1. Mg on Hf's site in a stack of monoclinic HfO2(010) between TiN(001) electrodes with 3.7 more O per nm², 3.2 Å from the electrode's outer plane at interface 1, in the monoclinic HfO2, at a site bonded to 6 O, 9.4×10¹³ per cm²: r2SCAN (remark: one site in one model; not checked against measurements) formation energy at the electrode's Fermi level (against hcp Mg and hcp Hf) 1.98 eV
2. substitutional La at the Hf site in amorphous HfO<sub>2</sub> between two Ru(0001) electrodes, 2.6 angstrom from the electrode's outer atomic plane at interface no. 1, bonding partners 5 O and 3 Ru, 10.5×10¹³ per square centimetre: HSE06 (remark: one site in one model; includes a wider rearrangement of the stack; run without spin; a hybrid's energy for a metal is a doubtful reference; not checked against measurements) formation energy at the electrode Fermi level, referenced to dhcp La and hcp Hf -0.40 eV
3. substitutional F at the O site in an amorphous SiO<sub>2</sub> stack between TiN(001) electrodes with 1.7 extra O/nm², in amorphous SiO<sub>2</sub>, 9.0 Å from the outermost electrode layer at interface 1, site with 2 Si nearest neighbours, areal density 8.6×10¹³ cm⁻²: HSE06 (remark: one site in one model; the defect moves or rebonds away from this site; not checked against measurements) E^f at E<sub>F</sub> of the metal electrode, vs. F<sub>2</sub> and O<sub>2</sub> molecules 1.93 eV
4. an O vacancy in a stack of monoclinic HfO2(001) between TaC(001) electrodes, 2.1 Å from the electrode's outer plane at interface 1, at a site bonded to 2 Hf + 1 Ta, 7.5×10¹³ per cm²: HSE06 (remark: one site in one model; includes another atom's leaving its site; not checked against measurements) formation energy at the metal gate Fermi level, chemical potential from O<sub>2</sub> molecules 4.84 eV, O scavenging energy, site to electrode interstitial (negative if favorable) 6.32 eV, O scavenging energy with this site's O substituting at an already empty C site in the electrode (negative = energy gain) 2.55 eV, ΔE for O transfer from this site to the nearest interface (negative = exothermic) 1.22 eV